Calculated properties

SevenNet-0 (machine-learned potential) predicts that TiMoCo$_{2}$Si$_{2}$ [Pmn2$_{1}$] has a bulk modulus of 215 GPa.

MACE-MPA-0 (machine-learned potential) predicts that CdMg3O4 [Pm] has a bulk modulus of 97 GPa.

MACE-MPA-0 (machine-learned potential) predicts that SnGe2SiO8 [Imm2] has a bulk modulus of 211 GPa.

PET-OMAD-S (machine-learned potential) gives GeSi$_{5}$ [C2/m] a bulk modulus of 84 GPa.

PBEsol gives TiGeO4 [Cmmm] a bulk modulus of 227 GPa.

PBE predicts that Lu$_{2}$AlGaO$_{6}$ [R3] has a bulk modulus of 143 GPa.

PET-OMat-S (machine-learned potential) predicts that AuNiSn [I4/mmm] has a bulk modulus of 103 GPa.

PBEsol predicts that Co$_{3}$Au [Pm-3m] has a bulk modulus of 214 GPa.

SevenNet-0 (machine-learned potential) gives HfZrMoW$_{3}$ [R3m] a bulk modulus of 212 GPa.

LDA predicts that Mg$_{2}$Cd$_{2}$ZnHgTe$_{6}$ [C2] has a bulk modulus of 45 GPa.

r2SCAN predicts that Hg$_{4}$TeS$_{3}$ [P-43m] has a bulk modulus of 53 GPa.

PBEsol gives InBNSb [P3m1] a bulk modulus of 96 GPa.

MACE-MPA-0 (machine-learned potential) predicts that Cd$_{3}$Ga$_{2}$SnO$_{8}$ [Cm] has a bulk modulus of 131 GPa.

PBE gives RbKH2 [R-3m] a bulk modulus of 13 GPa.

EAM (force field) predicts that W$_{14}$TaMo [I-42m] has a bulk modulus of 264 GPa.

PET-OMAD-S (machine-learned potential) gives GaAl$_{2}$In$_{2}$Sb$_{5}$ [Cm] a bulk modulus of 45 GPa.

PET-OMat-S+D3(BJ) (machine-learned potential) gives Sn3GeS8 [I-42m] a bulk modulus of 31 GPa.

PBEsol gives Hg$_{5}$Se$_{4}$Te [I-4m2] a bulk modulus of 49 GPa.

SevenNet-l3i5 (machine-learned potential) predicts that W$_{2}$Pt$_{4}$NiSi$_{5}$ [Pm] has a bulk modulus of 187 GPa.

MACE-MPA-0 (machine-learned potential) gives Y$_{3}$Ni$_{2}$PdAl$_{3}$ [P-6] a bulk modulus of 79 GPa.

PET-MAD-S 1.6 (machine-learned potential) gives InGa$_{2}$Al$_{2}$As$_{5}$ [R3m] a bulk modulus of 63 GPa.

PBEsol predicts that RuWO$_{5}$ [Amm2] has a bulk modulus of 218 GPa.

PET-OMat-S (machine-learned potential) gives Ta2Nb3N5 [C2] a bulk modulus of 330 GPa.

MACE-MPA-0 (machine-learned potential) gives zinc-blende mercuric telluride a bulk modulus of 38 GPa. Experimentally, it has a bulk modulus of 43 GPa (zincblende).